[r2SCAN] amorphous In-Ga-Zn oxide (In:Ga:Zn = 1:2:1), O atom (bonded to 1 In and 2 Ga; 3.11 Å from the defect) at interstitial H (charge -1; as a hydroxyl; nearest metals Ga at 2.3 Å, Ga at 2.3 Å, Zn at 2.8 Å, Zn at 3.0 Å and In at 3.0 Å) (remark: such values missed their lab check; a learned potential made the glass; metals trap two of the electrons, and in HSE06 such forms are almost never as stable as charge +1; includes a lasting rearrangement of the glass): quadrupole coupling C_Q of ¹⁷O = 4.16 MHz, field-gradient asymmetry η = 0.63
[r2SCAN+rVV10] Zr(NMe2)4 adsorbed on amorphous HfO2 with 6.7 F per nm², coverage 0.84 per nm², intact (remark: one small patch, and a learned potential made the glass; the surface is metastable, as it has a lower form): net Bader charge on the adsorbate = 0.21 e, vacuum level shift on adsorption = -1.39 eV
[PBEsol with a finer k-mesh on r2SCAN+rVV10 geometries] shorted metal-ferroelectric-metal structure of Pca2_1 Hf0.5Zr0.5O2(001) with Nb-terminated NbN(111) as top and bottom electrodes, film thickness 8 cation planes, ordered cation arrangement, misfit strain taken up by rock-salt NbN, sharp interfaces, no domain walls, P measured from cubic fluorite (remark: the same calculation in HSE06 missed its lab check; an electrode reconstructed; a band edge may be pinned at the Fermi level; electrons in the film probably pin an interface's barrier): electron barrier (interface that the polarization points toward) = 0.34 eV
[TASK on r2SCAN geometries] P6_3mc ZnO with a substitutional Ti_Zn concentration of 5.9×10²⁰ cm⁻³ (1.39% of Zn sites), periodically doped with neutral impurities, r2SCAN cell parameters from before doping, excluding SOC (remark: not checked against measurements): band velocity relative to the undoped band's (corrected for the array's band folding, at the Fermi surface) = 0.97, spectral weight kept by the unfolded band (at the Fermi surface) = 94 %, share of the band on Ti (at the Fermi surface) = 3.2 %, share of the band on the replaced atom before doping (at the Fermi surface) = 0.6 %
[LAK ΔSCF on r2SCAN geometries] a-InZnO (In:Zn = 1:5), O atom (neighbours Zn at 1.91 Å (which has 2 O), Zn at 2.00 Å (4 O), Zn at 2.09 Å (4 O), In at 2.24 Å (6 O); 2.84 Å from the defect) at an O vacancy (charge 0; the missing O was bonded to 1 In and 3 Zn; nearest metals Zn at 1.3 Å, Zn at 1.5 Å, Zn at 2.1 Å, In at 2.6 Å and In at 3.4 Å) (remark: not checked against measurements; a learned potential made the glass; includes a lasting rearrangement of the glass): core-level O 1s binding-energy shift (relative to its element's mean in the defect-free film) = 0.20 eV
[r2SCAN] As substituting for Ga near the pseudomorphic In0.5Ga0.5As/InP(001) interface, 8.1-Å depth into In0.5Ga0.5As relative to interface 1, bonded to 4 As atoms (remark: one site in one model; the same calculation in HSE06 missed its lab check): effective correlation energy U (charge +1) = 0.30 eV, effective correlation energy U (charge 0) = 0.88 eV
[r2SCAN with semicore states] amorphous Ga-Zn oxide (Ga:Zn = 2:1), Zn atom (bonded to 3 O at 1.85 to 1.93 Å), defect-free, quenched sample 8 (remark: such values missed their lab check; a learned potential made the glass): quadrupole coupling C_Q of ⁶⁷Zn = 49.2 MHz
[r2SCAN] amorphous In-Ga-Zn oxide (In:Ga:Zn = 1:3:2), Ga atom (bonded to 4 O; 3.88 Å from the defect) at an O vacancy (charge 0; the missing O was bonded to 1 In and 2 Ga; nearest metals Ga at 1.8 Å, In at 1.8 Å, Ga at 2.8 Å, Ga at 3.3 Å and Zn at 3.3 Å) (remark: not checked against measurements; a learned potential made the glass; with the core hole its sign may differ): initial-state Ga 1s binding-energy shift (relative to its element's mean in the defect-free film) = 0.21 eV, initial-state Ga 1s binding-energy shift (relative to the same atom without the defect) = -0.06 eV
[DD-r2SCAN] beta-gallium oxide (C2/m), defect pair of a calcium atom occupying a gallium lattice site and the gallium vacancy (CaGa–VGa), at Ga sites with 4 O neighbors (average 1.84 Å) and 6 O neighbors (average 2.00 Å), spin moment 0 μB in the -2 charge state and 1 μB in the -3 charge state, with the -2 charge state in a metastable structure (remark: one charge is never the lowest (negative U); may be a broken-symmetry spin state; the pair isn't bound at some charges; an unsure charge correction; the host also self-traps holes; such values missed their lab check): vertical emission energy if radiative (hole capture at charge -3) = 1.13 eV, vertical photoionization energy (hole release from charge -2) = 3.93 eV
[HSE06] α-Al2O3 (R-3c), Mg on Al's site next to Zr on Al's site, in its lowest form at each charge (remark: the supercell may bias an open shell's anisotropy; not checked against measurements): lowest principal value of the elastic dipole (positive if it expands the crystal) (charge +1, Fermi level at the valence band top) = 22.8 eV, middle principal value of the elastic dipole (positive if it expands the crystal) (charge +1, Fermi level at the valence band top) = 24.5 eV, highest principal value of the elastic dipole (positive if it expands the crystal) (charge +1, Fermi level at the valence band top) = 27.2 eV
[HSE06] interstitial H near the interface of amorphous ZrO2 on amorphous Al2O3, 1.6 Å into the amorphous ZrO2 from interface 2, bonded to 1 O at charge +1, bonded to 2 Zr at charge -1 (remark: one site in one model; a metastable level; the H stays a proton, with its electrons on the stack's own atoms; its depth differs with its charge; this method missed its lab check): transition level above valence band of amorphous Al2O3 (0/-1) = 1.88 eV, transition level below conduction band of amorphous Al2O3 (0/-1) = 3.56 eV
[RPBE ΔSCF on r2SCAN+rVV10 geometries] pristine Pt(111), Si atom (in C5H16NSi2; bonded to N and 2 C, and to Pt of the surface) of reacted SiMe3(NHSiMe3) (split into C5H16NSi2 (on Pt) and CH3 (on Pt)), surface concentration Γ = 0.94 nm⁻² (remark: not checked against measurements; other products may be lower): core-level Si 2p3/2 binding-energy shift (relative to Si bonded to N and 3 C in gaseous SiMe3(NHSiMe3), after adding the adsorbate-free surface's work function) = -0.20 eV
[binary-encounter-Bethe (BEB) theory on G0W0 levels//ωB97X-D3(BJ)] gaseous SnH3(NHtBu), name: (tert-butylamido)trihydridotin (remark: not checked against measurements): total electron-impact ionization cross section at 70 eV = 19.6 Å², total electron-impact ionization cross section at 100 eV = 18.8 Å², total electron-impact ionization cross section at 200 eV = 14.5 Å², total electron-impact ionization cross section at 500 eV = 8.34 Å², total electron-impact ionization cross section at 1000 eV = 5.01 Å²
[HSE06] ceria (CeO2) (Fm-3m), Ru on Ce's site: distance from the Ru atom to its nearest neighbour, O (charge -3) = 1.93 Å, displacement of the Ru atom from the lattice site (charge -3) = 1.03 Å
[LAK on r2SCAN geometries] amorphous oxide with a metal composition of In:Ga:Zn = 1:3:6, Ga atom (neighbours O at 1.86, 1.87 and 1.91 Å; nearest metal Zn at 3.03 Å; 2.13 Å from the defect) with the most spin in its sphere at an O vacancy holding one H (charge 0; as H on metal; the missing O was bonded to 1 In, 1 Ga and 1 Zn; nearest metals Ga at 2.1 Å, Zn at 2.2 Å, In at 2.2 Å, Zn at 3.3 Å and Zn at 3.5 Å) (remark: a learned potential made the glass; it may ionize in a larger cell; this form is never the stable one in HSE06): net s spin on the atom (in its PAW sphere) = 0.197 electrons, net p spin on the atom (in its PAW sphere) = 0.128 electrons, net d spin on the atom (in its PAW sphere) = -0.005 electrons
[r2SCAN+rVV10] bare Cu(111) surface, band of the bend of NH bonded to C and two Cu (mixed with the skeletal bend at CH bonded to two C; skeletal bend at C bonded to two C and N; the 4th highest in wavenumber of 4 such; one mode per cell) at the reacting site after the step aniline → NHPh* + H* (aniline dissociates at a bond to H), in-plane cell area of 0.9 nm² (remark: not checked against measurements; the product may have lower forms): infrared intensity (per cell, field normal to the surface) = 0.2 km/mol
[r2SCAN] W dopant at the coincident-lattice interphase boundary between Rh(111) and body-centred cubic Ta(110), solute substituted into the most open Rh site, one per 0.75 nm², 6:5 surface cells matched, rotation angle 19.5°, Ta strains -0.4% and -2.4% (remark: not checked against measurements; an idealized interface, with no sites tried inside the Ta): segregation energy from a substitutional site in bulk Rh (negative if bound) = 1.05 eV
[HSE06] ordered Mg0.75Cd0.25Te (P-43m), phosphorus atom occupying a magnesium lattice site (PMg), ordered alloy: zero phonon line (hole capture at charge 0) = 1.54 eV, relaxation energy (hole capture at charge 0) = 0.82 eV, mean phonon energy (hole capture at charge 0) = 23 meV, lower bound on the Huang Rhys factor (hole capture at charge 0) = 36.5, classical barrier to nonradiative capture (hole capture at charge 0) = 0.16 eV, emission peak if radiative (hole capture at charge 0) = 0.72 eV
[LAK ΔSCF on r2SCAN geometries] In2O3 in the amorphous state, In atom (neighbours O at 2.08, 2.17, 2.17 and 2.34 Å; H at 1.76 Å; nearest metal In at 2.99 Å; 1.76 Å from the defect) at an O vacancy with one H 2.1 Å away (charge -1; as H on metal; the missing O was bonded to 3 In; the metals nearest to the vacant site are In at 1.6 Å, In at 1.8 Å, In at 2.1 Å, In at 3.6 Å and In at 3.8 Å) (remark: not checked against measurements; a learned potential made the glass; it may ionize in a larger cell; metals trap two of the electrons, and in HSE06 such forms are almost never as stable as charge +1; without the cell's charged background, about 0.2 eV higher per unit of positive charge): core-level In 3d binding-energy shift (relative to its element's mean in the defect-free film) = -0.06 eV
[RPBE] a single B adatom on Mo(100) (remark: not checked against measurements): adsorption energy from the free atom (negative if bound) = -7.173 eV
[r2SCAN] ZrSi (Cmcm), interstitial O next to a vacancy of Zr (remark: not checked against measurements): formation energy relative to that of O's most stable site (extreme Zr-rich limit, where a native defect costs no energy) = 6.42 eV, formation energy relative to that of O's most stable site (extreme Si-rich limit, where a native defect costs no energy) = 0.36 eV, formation energy relative to that of O's most stable site (chemical potentials midway between their two extremes) = 2.53 eV
[LAK on r2SCAN geometries] In2O3 (Ia-3) with Pb on 1.56% of the In sites (4.8×10²⁰ cm⁻³), periodic array of neutral dopants, site beside 6 O, at the undoped r2SCAN lattice, site symmetry 2, no spin-orbit coupling (remark: not checked against measurements; another form is close in energy, and other methods may prefer it; the Fermi level is uncertain): Fermi level above the conduction band edge = 0.666 eV
[harmonic transition-state theory on rev-vdW-DF2] AlH(CH3)2* → AlH(CH3)* + CH3* over IrAl(110) terminated by Al and Ir, PF3 precoverage 2.9 nm⁻², in-plane cell area 1.02 nm² (remark: this method missed its lab check on clean surfaces' barriers; a bond is so stretched that an adsorbate may be little more than its pieces; the layer rearranges into a higher form than its reference, and a lower one may exist): log10 of the forward rate constant in s⁻¹ (200 °C) = 8.5, log10 of the forward rate constant in s⁻¹ (300 °C) = 9.3, log10 of the forward rate constant in s⁻¹ (400 °C) = 9.8, log10 of the backward rate constant in s⁻¹ (300 °C, per site at unit coverages) = 5.1
[DD-RSH-CAM] rhombohedral yttrium oxyfluoride, vanadium atom occupying an yttrium lattice site: distance from the V atom to its nearest neighbour, O (charge +2) = 1.68 Å, displacement of the V atom from the lattice site (charge +2) = 0.77 Å, distance from the V atom to its nearest neighbour, O (charge +1) = 1.75 Å, displacement of the V atom from the lattice site (charge +1) = 0.62 Å, distance from the V atom to its nearest neighbour, O (charge 0) = 1.95 Å, displacement of the V atom from the lattice site (charge 0) = 0.34 Å